Simulation summary

When a nanosheet of Pd₅AlI₂ (space group I4/mmm, no. 139) (1 monolayer) is calculated with SevenNet-l3i5 (machine-learned potential) (remark: doubtful: it includes the strain energy of another functional's geometry), the formation energy from the elements is -0.47 eV per atom.
When LaPt₂GeSi (space group P4/nmm, no. 129) is calculated with PBE, the formation energy from the elements is -1.04 eV per atom.
When HfZr₃C₃N (space group Amm2, no. 38) is calculated with optB88-vdW, the formation energy from the elements is -1.37 eV per atom.
We ran rVV10 on AsSbS₃ (space group C2/m, no. 12) and found that its formation energy from the elements is -0.28 eV per atom.
When Al2InB3As6 (space group Cm) is calculated with WC (remark: doubtful: it includes the strain energy of another functional's geometry), the formation energy from the elements is 0.06 eV per atom.
When corundum-type Ga₂O₃ is calculated with PBEsol, the formation energy from the elements is -1.96 eV per atom. Measurements on Ga2O3 (C2/m) find a formation enthalpy of -1080 kJ/mol (298 K).
When Te₆O₁₁Br₂ (space group Cmcm, no. 63) is calculated with r²SCAN+rVV10 (remark: doubtful: it includes the strain energy of another functional's geometry), the formation energy from the elements is -1.08 eV per atom.
When Cs₃RbSe₆ (space group Cm, no. 8) is calculated with rSCAN (remark: doubtful: it includes the strain energy of another functional's geometry), the formation energy from the elements is -0.93 eV per atom.
When Al2SbAs (space group Pmn21) is calculated with PBEsol, the formation energy from the elements is -0.25 eV per atom.
When AlTaO4 (space group Pbcn) is calculated with SevenNet-0 (machine-learned potential), the formation energy from the elements is -2.96 eV per atom.
We ran r²SCAN+D4 on delafossite LaCuO₂ and found that its formation energy from the elements is -2.51 eV per atom.
We ran PBEsol on Y3InAl4O12 (space group R3) and found that its formation energy from the elements is -3.00 eV per atom.
When CoCuSn2 (space group P-3m1) is calculated with MACE-MPA-0 (machine-learned potential), the formation energy from the elements is -0.03 eV per atom.
We ran PET-OMat-S (machine-learned potential) on Se₇S (space group I4/mmm, no. 139) and found that its formation energy from the elements is 0.25 eV per atom.
When ScInO3 (space group R3c) is calculated with r2SCAN, the formation energy from the elements is -2.81 eV per atom.
We ran PET-MAD-S 1.6 (machine-learned potential) on Hg₄Zn₄SeS₃Te₄ (space group Pm, no. 6) and found that its formation energy from the elements is -0.43 eV per atom.
When K2Ba3SrCa2 (space group R3m) is calculated with LDA (remark: doubtful: it includes the strain energy of another functional's geometry), the formation energy from the elements is 0.15 eV per atom.
When RhPt (space group P4/mmm, no. 123) is calculated with PBE, the formation energy from the elements is -0.02 eV per atom.
We ran revPBE on InSn₃ (space group I4/mmm, no. 139) and found that its formation energy from the elements is 0.07 eV per atom.
When C40 TaGe₂ is calculated with PBEsol, the formation energy from the elements is -0.33 eV per atom.
When breithauptite (NiSb) (space group P6₃/mmc, no. 194) is calculated with PBE, the formation energy from the elements is -0.27 eV per atom. Measurements on NiSb (P63/mmc) find a formation enthalpy of -20 kcal/mol, or -0.434 eV/atom (298 K).
When HfTi₂Nb₃N₆ (space group Pmm2, no. 25) is calculated with LDA (remark: doubtful: it includes the strain energy of another functional's geometry), the formation energy from the elements is -1.73 eV per atom.
When CdHgZn₃S₅ (space group R3m, no. 160) is calculated with rev-vdW-DF2 (remark: doubtful: it includes the strain energy of another functional's geometry), the formation energy from the elements is -0.72 eV per atom.
When GaAlO₃ (space group R32, no. 155) is calculated with r²SCAN+D4, the formation energy from the elements is -2.74 eV per atom.